Calculated properties

At the DFT (r2SCAN) level, PtCu₆Zn₂ [C2/m] shows an interband contribution to ε2 at 3 eV of 7.3 and an interband contribution to ε2 at 5 eV of 6.5.